Relaxed structures from a DFT study of Ge on Si's site at the C core of the 90° Shockley partial in SiC (F-43m)

They can include metastable forms and reference structures, such as a clean host or a free molecule. Learned potentials proposed many of the starting structures, and made any amorphous part.

The defect in the perfect supercell (C288GeSi287, charge +2), relaxed in r2SCAN:
576
Lattice="16.0065 -15.0911 0 16.0065 15.0911 0 0 0 12.3218" pbc="T T T"
C 16.006 -13.206 0
Si 17.785 -12.577 0
C 12.449 -10.689 0
C 17.783 -10.691 0
Si 14.228 -10.061 0
Si 19.562 -10.063 0
C 8.892 -8.174 0
C 14.227 -8.175 0
C 19.56 -8.177 0.001
Si 10.671 -7.546 0
Si 16.005 -7.546 0
Si 21.338 -7.549 0.001
C 10.671 -5.66 0
C 16.004 -5.66 0
C 21.33 -5.662 0.005
Si 7.115 -5.031 0
Si 12.449 -5.031 0
Si 17.782 -5.032 0
Si 23.105 -5.033 0.006
C 7.114 -3.145 0
C 12.449 -3.145 0
C 17.784 -3.145 0
C 23.12 -3.145 0.001
C 28.456 -3.145 0
Si 3.558 -2.516 0
Si 8.893 -2.516 0
Si 14.228 -2.517 0
Si 19.562 -2.516 0
Si 24.895 -2.501 0.006
C 3.557 -0.63 0
C 8.893 -0.63 0
C 14.228 -0.631 0
C 19.563 -0.63 0
C 24.896 -0.618 0.005
C 30.235 -0.629 0
Si 0.001 -0.001 0
Si 5.336 -0.001 0
Si 10.671 -0.002 0
Si 16.007 -0.001 -0.001
Si 21.341 0 0
Si 26.678 0.004 0
C 5.335 1.885 0
C 10.671 1.884 0.001
C 16.007 1.885 0
C 21.342 1.886 0
C 26.677 1.889 0.001
Si 7.114 2.513 0
Si 12.45 2.513 0
Si 17.785 2.514 -0.001
Si 23.12 2.517 0
Si 28.456 2.517 0
C 7.113 4.399 0
C 12.45 4.399 0.001
C 17.785 4.4 0
C 23.12 4.402 0
Si 8.893 5.028 0
Si 14.229 5.029 0
Si 19.564 5.03 -0.001
Si 24.899 5.031 0
C 8.892 6.915 0
C 14.229 6.915 0.001
C 19.564 6.916 0
Si 10.677 7.532 0.009
Si 16.008 7.544 0
Si 21.343 7.545 -0.001
C 16.008 9.431 0.001
C 21.343 9.431 0
Si 12.463 10.058 0.009
Si 17.787 10.06 -0.001
C 17.786 11.946 0
Si 14.23 12.576 0
C 10.704 9.408 0.056
Si 15.117 -12.576 1.54
C 15.116 -10.691 1.54
C 20.452 -10.691 1.54
Si 11.56 -10.06 1.54
Si 16.895 -10.062 1.54
C 11.559 -8.175 1.54
C 16.894 -8.176 1.541
C 22.23 -8.176 1.54
Si 8.003 -7.546 1.54
Si 13.338 -7.546 1.54
Si 18.672 -7.547 1.54
C 8.003 -5.66 1.54
C 13.338 -5.66 1.54
C 18.669 -5.661 1.542
C 24.009 -5.66 1.54
Si 9.782 -5.031 1.54
Si 15.116 -5.032 1.54
Si 20.446 -5.032 1.542
C 4.447 -3.145 1.54
C 9.782 -3.145 1.54
C 15.116 -3.146 1.54
C 20.451 -3.145 1.541
C 25.788 -3.145 1.54
Si 6.225 -2.516 1.54
Si 11.56 -2.516 1.54
Si 16.895 -2.516 1.54
Si 22.23 -2.515 1.54
Si 27.567 -2.516 1.54
C 0.89 -0.63 1.541
C 6.225 -0.63 1.541
C 11.56 -0.63 1.541
C 16.895 -0.63 1.54
C 22.23 -0.629 1.541
C 27.566 -0.629 1.54
Si 2.668 -0.001 1.54
Si 8.004 -0.001 1.54
Si 13.339 -0.002 1.54
Si 18.674 -0.001 1.54
Si 24.008 0.005 1.542
Si 29.346 0 1.54
C 2.667 1.885 1.54
C 8.003 1.885 1.541
C 13.339 1.884 1.541
C 18.674 1.885 1.54
C 24.008 1.89 1.542
C 29.345 1.886 1.54
Si 4.446 2.514 1.54
Si 9.782 2.513 1.54
Si 15.118 2.513 1.54
Si 20.453 2.515 1.54
Si 25.788 2.517 1.54
C 9.782 4.399 1.541
C 15.118 4.399 1.541
C 20.453 4.401 1.54
C 25.787 4.402 1.541
Si 6.224 5.029 1.54
Si 11.563 5.024 1.543
Si 16.897 5.029 1.54
Si 22.231 5.031 1.54
C 11.565 6.906 1.547
C 16.897 6.915 1.54
C 22.231 6.917 1.54
Si 8.003 7.544 1.54
Si 13.343 7.542 1.542
Si 18.676 7.545 1.54
C 13.349 9.429 1.547
C 18.676 9.431 1.54
Si 15.124 10.06 1.543
Si 20.454 10.06 1.54
C 15.119 11.946 1.541
Si 16.897 12.576 1.54
Si 25.791 -5.033 1.554
C 16.006 -13.206 3.081
Si 17.785 -12.577 3.08
C 12.448 -10.69 3.081
C 17.784 -10.691 3.081
Si 14.227 -10.061 3.08
Si 19.563 -10.062 3.08
C 8.892 -8.174 3.081
C 14.226 -8.175 3.081
C 19.562 -8.176 3.081
Si 10.671 -7.546 3.08
Si 16.005 -7.547 3.08
Si 21.341 -7.547 3.08
C 10.67 -5.66 3.081
C 16.004 -5.661 3.081
C 21.34 -5.66 3.081
Si 7.115 -5.031 3.08
Si 12.449 -5.031 3.08
Si 17.782 -5.031 3.081
Si 23.119 -5.031 3.08
C 7.114 -3.145 3.081
C 12.449 -3.145 3.081
C 17.784 -3.145 3.081
C 23.119 -3.145 3.081
C 28.456 -3.146 3.081
Si 3.558 -2.516 3.08
Si 8.893 -2.516 3.08
Si 14.228 -2.517 3.08
Si 19.562 -2.515 3.08
Si 24.898 -2.515 3.08
C 3.557 -0.63 3.081
C 8.893 -0.63 3.081
C 14.228 -0.631 3.081
C 19.562 -0.63 3.081
C 24.898 -0.628 3.081
C 30.234 -0.63 3.081
Si 0.001 -0.001 3.08
Si 5.336 -0.001 3.08
Si 10.671 -0.002 3.08
Si 16.007 -0.001 3.08
Si 21.341 0 3.08
Si 26.677 0 3.08
C 5.336 1.885 3.081
C 10.671 1.884 3.081
C 16.007 1.884 3.081
C 21.341 1.886 3.081
C 26.677 1.886 3.081
Si 7.114 2.514 3.08
Si 12.451 2.511 3.081
Si 17.785 2.514 3.08
Si 23.119 2.517 3.081
Si 28.456 2.515 3.08
C 7.114 4.4 3.081
C 12.452 4.396 3.083
C 17.786 4.4 3.081
C 23.119 4.403 3.081
Si 8.893 5.029 3.08
Si 14.23 5.027 3.081
Si 19.564 5.03 3.08
Si 24.898 5.031 3.08
C 8.893 6.915 3.081
C 14.231 6.913 3.082
C 19.564 6.916 3.081
Si 10.673 7.542 3.082
Si 16.009 7.544 3.081
Si 21.343 7.546 3.08
C 10.673 9.429 3.089
C 16.011 9.43 3.082
C 21.343 9.431 3.08
Si 12.453 10.059 3.082
Si 17.789 10.06 3.081
C 17.786 11.946 3.081
Si 14.229 12.575 3.08
Si 15.117 -12.577 4.62
C 15.116 -10.691 4.621
C 20.452 -10.691 4.621
Si 11.56 -10.061 4.62
Si 16.895 -10.062 4.62
C 11.559 -8.175 4.621
C 16.894 -8.176 4.621
C 22.231 -8.176 4.621
Si 8.003 -7.545 4.62
Si 13.338 -7.546 4.62
Si 18.673 -7.546 4.62
C 8.003 -5.66 4.621
C 13.337 -5.66 4.621
C 18.672 -5.66 4.621
C 24.009 -5.66 4.621
Si 9.782 -5.031 4.62
Si 15.116 -5.031 4.62
Si 20.451 -5.031 4.62
Si 25.789 -5.032 4.62
C 4.447 -3.145 4.621
C 9.782 -3.145 4.621
C 15.116 -3.145 4.621
C 20.451 -3.145 4.621
C 25.788 -3.145 4.621
Si 6.226 -2.516 4.62
Si 11.56 -2.517 4.62
Si 16.895 -2.516 4.62
Si 22.23 -2.515 4.62
Si 27.567 -2.516 4.62
C 0.889 -0.63 4.621
C 6.225 -0.63 4.621
C 11.56 -0.631 4.621
C 16.895 -0.63 4.621
C 22.23 -0.629 4.621
C 27.566 -0.63 4.621
Si 2.668 -0.001 4.62
Si 8.004 -0.001 4.62
Si 13.339 -0.003 4.62
Si 18.674 0 4.62
Si 24.009 0.001 4.62
Si 29.345 -0.001 4.62
C 2.668 1.885 4.621
C 8.003 1.885 4.621
C 13.34 1.882 4.621
C 18.674 1.885 4.621
C 24.009 1.887 4.621
C 29.345 1.885 4.621
Si 4.447 2.514 4.62
Si 9.783 2.513 4.62
Si 15.118 2.513 4.62
Si 20.452 2.515 4.62
Si 25.788 2.515 4.62
C 9.783 4.399 4.621
C 15.119 4.399 4.621
C 20.453 4.401 4.621
C 25.787 4.401 4.621
Si 6.225 5.029 4.62
Si 11.562 5.027 4.62
Si 16.897 5.029 4.62
Si 22.231 5.031 4.62
C 11.563 6.912 4.621
C 16.898 6.915 4.621
C 22.231 6.917 4.621
Si 8.003 7.544 4.62
Si 13.342 7.543 4.62
Si 18.676 7.545 4.62
C 13.342 9.429 4.621
C 18.677 9.431 4.621
Si 15.121 10.059 4.62
Si 20.455 10.06 4.62
C 15.118 11.946 4.621
Si 16.897 12.575 4.62
C 16.006 -13.206 6.161
Si 17.785 -12.577 6.16
C 12.448 -10.69 6.161
C 17.784 -10.691 6.161
Si 14.227 -10.061 6.16
Si 19.563 -10.062 6.16
C 8.892 -8.174 6.161
C 14.226 -8.175 6.161
C 19.562 -8.176 6.161
Si 10.671 -7.546 6.16
Si 16.005 -7.547 6.16
Si 21.341 -7.547 6.16
C 10.67 -5.66 6.161
C 16.004 -5.661 6.161
C 21.34 -5.66 6.161
Si 7.115 -5.031 6.161
Si 12.449 -5.031 6.16
Si 17.782 -5.031 6.16
Si 23.119 -5.031 6.16
C 7.114 -3.145 6.161
C 12.449 -3.145 6.161
C 17.784 -3.145 6.161
C 23.119 -3.145 6.161
C 28.456 -3.146 6.161
Si 3.558 -2.516 6.16
Si 8.893 -2.516 6.161
Si 14.228 -2.517 6.161
Si 19.562 -2.515 6.16
Si 24.898 -2.515 6.16
C 3.557 -0.63 6.161
C 8.893 -0.63 6.161
C 14.228 -0.631 6.161
C 19.562 -0.63 6.161
C 24.898 -0.628 6.161
C 30.234 -0.63 6.161
Si 0.001 -0.001 6.16
Si 5.336 -0.001 6.161
Si 10.671 -0.002 6.161
Si 16.007 -0.001 6.161
Si 21.341 0 6.16
Si 26.677 0 6.16
C 5.336 1.885 6.161
C 10.671 1.884 6.161
C 16.007 1.884 6.162
C 21.341 1.886 6.161
C 26.677 1.886 6.161
Si 7.114 2.514 6.161
Si 12.451 2.511 6.16
Si 17.785 2.514 6.161
Si 23.119 2.517 6.16
Si 28.456 2.515 6.16
C 7.114 4.4 6.161
C 12.452 4.396 6.16
C 17.785 4.4 6.161
C 23.119 4.403 6.161
Si 8.893 5.029 6.161
Si 14.23 5.027 6.16
Si 19.564 5.03 6.161
Si 24.898 5.031 6.16
C 8.893 6.915 6.161
C 14.231 6.913 6.16
C 19.564 6.916 6.161
Si 10.673 7.542 6.159
Si 16.01 7.544 6.16
Si 21.343 7.546 6.161
C 10.673 9.429 6.154
C 16.012 9.43 6.16
C 21.343 9.431 6.161
Si 12.453 10.059 6.158
Si 17.789 10.06 6.16
C 17.786 11.946 6.161
Si 14.229 12.575 6.16
Si 15.117 -12.576 7.701
C 15.116 -10.691 7.701
C 20.452 -10.691 7.701
Si 11.56 -10.06 7.7
Si 16.895 -10.062 7.701
C 11.559 -8.175 7.701
C 16.894 -8.176 7.701
C 22.23 -8.176 7.702
Si 8.003 -7.545 7.701
Si 13.338 -7.546 7.701
Si 18.672 -7.547 7.7
C 8.003 -5.66 7.702
C 13.338 -5.66 7.701
C 18.669 -5.661 7.7
C 24.009 -5.66 7.702
Si 9.782 -5.031 7.701
Si 15.116 -5.031 7.701
Si 20.446 -5.031 7.698
Si 25.791 -5.033 7.686
C 4.447 -3.145 7.701
C 9.782 -3.145 7.702
C 15.116 -3.146 7.702
C 20.451 -3.145 7.701
C 25.788 -3.145 7.702
Si 6.225 -2.516 7.701
Si 11.56 -2.516 7.701
Si 16.895 -2.516 7.701
Si 22.23 -2.515 7.7
Si 27.567 -2.515 7.7
C 0.89 -0.63 7.701
C 6.225 -0.63 7.701
C 11.56 -0.63 7.702
C 16.895 -0.63 7.702
C 22.23 -0.629 7.701
C 27.566 -0.629 7.701
Si 2.669 -0.001 7.701
Si 8.004 -0.001 7.701
Si 13.339 -0.002 7.701
Si 18.674 -0.001 7.701
Si 24.008 0.005 7.698
Si 29.346 0 7.701
C 2.668 1.885 7.701
C 8.003 1.885 7.701
C 13.339 1.884 7.702
C 18.674 1.885 7.702
C 24.008 1.89 7.7
C 29.345 1.886 7.701
Si 4.447 2.514 7.701
Si 9.782 2.513 7.701
Si 15.118 2.513 7.701
Si 20.453 2.515 7.701
Si 25.788 2.517 7.7
C 9.782 4.399 7.701
C 15.118 4.399 7.702
C 20.453 4.401 7.702
C 25.788 4.403 7.701
Si 6.225 5.029 7.701
Si 11.563 5.024 7.698
Si 16.897 5.029 7.701
Si 22.231 5.031 7.7
C 11.565 6.907 7.695
C 16.897 6.915 7.702
C 22.231 6.917 7.702
Si 8.003 7.544 7.701
Si 13.343 7.542 7.698
Si 18.675 7.545 7.701
C 13.349 9.429 7.695
C 18.676 9.431 7.702
Si 15.124 10.06 7.698
Si 20.454 10.06 7.701
C 15.119 11.946 7.701
Si 16.897 12.576 7.701
C 16.006 -13.206 9.242
Si 17.785 -12.577 9.241
C 12.449 -10.689 9.241
C 17.784 -10.691 9.241
Si 14.228 -10.061 9.241
Si 19.562 -10.063 9.241
C 8.892 -8.174 9.242
C 14.227 -8.175 9.241
C 19.56 -8.177 9.241
Si 10.671 -7.546 9.241
Si 16.005 -7.546 9.241
Si 21.338 -7.548 9.24
C 10.671 -5.66 9.242
C 16.004 -5.66 9.242
C 21.33 -5.662 9.238
Si 7.115 -5.031 9.241
Si 12.449 -5.031 9.241
Si 17.783 -5.031 9.241
Si 23.105 -5.033 9.235
C 7.114 -3.145 9.242
C 12.449 -3.145 9.242
C 17.784 -3.145 9.242
C 23.12 -3.145 9.242
C 28.456 -3.145 9.242
Si 3.558 -2.516 9.241
Si 8.893 -2.516 9.241
Si 14.228 -2.517 9.241
Si 19.563 -2.516 9.241
Si 24.895 -2.501 9.235
C 3.557 -0.63 9.242
C 8.893 -0.63 9.242
C 14.228 -0.631 9.242
C 19.563 -0.63 9.242
C 24.896 -0.618 9.237
C 30.235 -0.629 9.242
Si 0.001 0 9.241
Si 5.336 -0.001 9.241
Si 10.671 -0.002 9.241
Si 16.007 -0.001 9.241
Si 21.341 0 9.241
Si 26.678 0.004 9.24
C 5.335 1.885 9.242
C 10.671 1.884 9.242
C 16.007 1.885 9.242
C 21.342 1.886 9.242
C 26.677 1.889 9.241
Si 7.114 2.513 9.241
Si 12.45 2.513 9.241
Si 17.785 2.514 9.241
Si 23.12 2.517 9.24
Si 28.456 2.517 9.241
C 7.113 4.399 9.242
C 12.45 4.399 9.242
C 17.785 4.4 9.242
C 23.12 4.402 9.242
Si 8.893 5.028 9.241
Si 14.229 5.029 9.241
Si 19.564 5.03 9.241
Si 24.899 5.031 9.241
C 8.892 6.915 9.242
C 14.229 6.915 9.242
C 19.564 6.916 9.242
Si 10.677 7.532 9.232
Si 16.008 7.544 9.241
Si 21.343 7.545 9.241
C 10.704 9.408 9.186
C 16.009 9.431 9.242
C 21.343 9.431 9.242
Si 12.463 10.058 9.231
Si 17.787 10.06 9.241
C 17.786 11.946 9.242
Si 14.23 12.576 9.241
Si 15.118 -12.575 10.781
C 15.117 -10.689 10.782
C 20.45 -10.694 10.782
Si 11.56 -10.06 10.781
Si 16.895 -10.061 10.781
C 11.559 -8.174 10.782
C 16.894 -8.176 10.782
C 22.222 -8.184 10.782
Si 8.003 -7.545 10.781
Si 13.338 -7.546 10.781
Si 18.672 -7.547 10.781
C 8.003 -5.66 10.782
C 13.338 -5.66 10.782
C 18.67 -5.661 10.782
C 23.944 -5.683 10.782
Si 9.782 -5.031 10.781
Si 15.116 -5.031 10.781
Si 20.448 -5.032 10.781
Ge 25.788 -5.03 10.781
C 4.447 -3.145 10.782
C 9.782 -3.145 10.782
C 15.117 -3.146 10.782
C 20.452 -3.145 10.782
C 25.788 -3.075 10.782
Si 6.225 -2.516 10.781
Si 11.56 -2.516 10.781
Si 16.895 -2.516 10.781
Si 22.23 -2.515 10.781
Si 27.574 -2.501 10.781
C 0.889 -0.63 10.782
C 6.225 -0.63 10.782
C 11.56 -0.63 10.782
C 16.895 -0.63 10.782
C 22.231 -0.629 10.782
C 27.572 -0.618 10.782
Si 2.668 -0.001 10.781
Si 8.004 -0.002 10.781
Si 13.339 -0.002 10.781
Si 18.674 -0.001 10.781
Si 24.008 0.004 10.781
Si 29.349 0.005 10.781
C 2.667 1.884 10.782
C 8.003 1.885 10.782
C 13.339 1.884 10.782
C 18.674 1.885 10.782
C 24.009 1.889 10.782
C 29.347 1.889 10.782
Si 4.445 2.512 10.781
Si 9.782 2.513 10.781
Si 15.118 2.514 10.781
Si 20.453 2.515 10.781
Si 25.788 2.517 10.781
C 9.782 4.399 10.782
C 15.118 4.4 10.782
C 20.453 4.401 10.782
C 25.788 4.403 10.782
Si 6.221 5.024 10.781
Si 11.561 5.027 10.781
Si 16.896 5.029 10.781
Si 22.231 5.031 10.781
C 11.561 6.915 10.782
C 16.897 6.915 10.782
C 22.231 6.917 10.782
Si 7.992 7.533 10.781
Si 13.34 7.544 10.781
Si 18.675 7.545 10.781
C 13.34 9.431 10.782
C 18.675 9.431 10.782
Si 15.12 10.06 10.781
Si 20.454 10.06 10.781
C 15.118 11.946 10.782
Si 16.897 12.575 10.781
